Computed values

Compound; Case; Method; Remark; Result
amorphous Si3N4 with 4.3 NH2 and 4.3 NH per nm²; "Hf(NO3)4 adsorbed on a full inhibitor layer of acetylacetone (enol) (bound by Hacac + NH2* → C5H7O2* + NH3; 3.4 per nm²), less one molecule per cell,, 1.16 nm² cell"; transition-state theory on ωB97M-V//r²SCAN+rVV10; "not checked against measurements; one patch of a glass that a learned potential made; the slab has a lower form; with estimated vibrations"; "Arrhenius Ea for molecular desorption at 250 °C 1.59 eV; log10 of the first-order rate constant for molecular desorption in s⁻¹ at 150 °C 1.6; log10 of the first-order rate constant for molecular desorption in s⁻¹ at 250 °C 5.2; log10 of the first-order rate constant for molecular desorption in s⁻¹ at 350 °C 7.7"
H-terminated Si(001)-(2×1) with one subsurface Ga atom directly below the reaction site; reaction H* + H* → H2(g) (recombinative desorption) at neighbouring atoms of two dimers in one row (Si-H and Si-H), 2.36 nm² simulation cell; rev-vdW-DF2//r²SCAN+rVV10; r2SCAN+rVV10 missed its lab check on barriers; "E_act 1.85 eV; barrier for the back reaction of the adsorbed products 0.45 eV"
ionizing electron–C₂F₅Br collision producing CF₂Br + CF₃⁺ + 2e in the gas phase; parent molecule: bromopentafluoroethane; CCSD(T)//ωB97X-D3(BJ); -; thermodynamic threshold energy at 0 K 13.01 eV
one lead atom on free-standing graphene with a single carbon vacancy whose 3 rim atoms are replaced by nitrogen; at its adsorption site; r²SCAN+rVV10; -; "QB(Pb) 1.21 e; μ_Pb (Hirshfeld) 0.00 μ_B; total magnetisation 0 μ_B; shortest Pb-N distance 2.23 Å"